Calculated properties

* Hf2Zr2FeCoNi2 (Amm2), 1 + 1 superlattice: SevenNet-0 (machine-learned potential) atomic volume 16 Å^3/atom
* PNBrCl (Cm), 1 + 1 superlattice: rev-vdW-DF2 harmonic mean of the directional hole effective masses 2.000 mₑ
* IrCoZr4 (I422): vdW-DF2 (remark: doubtful: it includes the strain energy of another functional's geometry) formation enthalpy -0.4 eV atom⁻¹
* BiCs2SbTe4 (Pm), (1+1) SL: HSE06 hybrid DFT CBM effective mass 0.16 mₑ